aqueous [Fe(C4H4O6)(H2O)3] complex, octahedral, quintet, ligand bound by 1 alcohol OH and 2 carboxyl O, protonated at alcohol O and coordinated alcohol O; ligand, in any protonation state: L-tartrate
functional: B3LYP-D4/C-PCM with no outer waters
highest vibrational wavenumber in the harmonic approximation: 3832 cm^-1

[TaF4(OH)2]⁻(aq), octahedral coordination, spin singlet
functional: B3LYP-D4/C-PCM with no outer waters
highest vibrational wavenumber in the harmonic approximation: 3833 cm^-1

aqueous [Co(H2PO4)(H2O)5]⁺, octahedral, quartet, ligand bound by 1 phosphoryl O, protonated at phosphoryl O ×2; ligand, in any protonation state: phosphate
functional: B3LYP-D4/C-PCM with no outer waters
highest vibrational wavenumber in the harmonic approximation: 3827 cm^-1

[Sc(OH)2(H2O)4]⁺(aq), octahedral coordination, spin singlet
functional: B3LYP-D4/C-PCM with no outer waters
remark: a structure keeps a stray imaginary mode
highest vibrational wavenumber in the harmonic approximation: 3842 cm^-1

aqueous [ZnCl3(OH)]²⁻, tetrahedral, singlet
functional: B3LYP-D4/C-PCM with no outer waters
highest vibrational wavenumber in the harmonic approximation: 3806 cm^-1

aqueous [Ca(C5H7O2)(H2O)5]⁺, pentagonal bipyramidal, singlet, ligand bound by 2 carbonyl O; ligand, in any protonation state: acetylacetonate
functional: B3LYP-D4/C-PCM with no outer waters
highest vibrational wavenumber in the harmonic approximation: 3852 cm^-1

aqueous [Ti(C4H3O5)(OH)(H2O)2] complex, distorted octahedral, singlet, ligand bound by 1 alcohol O and 2 carboxyl O; ligand, in any protonation state: L-malate
functional: B3LYP-D4/C-PCM with no outer waters
highest vibrational wavenumber in the harmonic approximation: 3820 cm^-1

aqueous [Ni(C6H6O7)(H2O)3], octahedral, triplet, ligand bound by 1 alcohol OH and 2 carboxyl O, protonated at carboxyl O and coordinated alcohol O; ligand, in any protonation state: citrate
functional: B3LYP-D4/C-PCM with no outer waters
highest vibrational wavenumber in the harmonic approximation: 3826 cm^-1

aqueous [In(HO2)3(H2O)3] complex, octahedral, singlet, ligand bound by 3 O, protonated at O ×3; ligand, in any protonation state: peroxide
functional: B3LYP-D4/C-PCM with no outer waters
highest vibrational wavenumber in the harmonic approximation: 3787 cm^-1

aqueous [Ga(CH3O3S)(H2O)5]²⁺, octahedral, singlet, ligand bound by 1 sulfuryl O; ligand, in any protonation state: methanesulfonate
functional: B3LYP-D4/C-PCM with no outer waters
highest vibrational wavenumber in the harmonic approximation: 3788 cm^-1

aqueous [MnCl2(H2O)4] complex, sextet state, octahedral geometry
functional: B3LYP-D4/C-PCM with no outer waters
highest vibrational wavenumber in the harmonic approximation: 3830 cm^-1

aqueous [Sr(C5H7O2)(H2O)6]⁺, dodecahedral, singlet, ligand bound by 2 carbonyl O; ligand, in any protonation state: acetylacetonate
functional: B3LYP-D4/C-PCM with no outer waters
highest vibrational wavenumber in the harmonic approximation: 3854 cm^-1